First-principles data

Within r2SCAN+rVV10, CsVS3 (space group Immm, orthorhombic) is found to have a volume of 30 A^3/atom.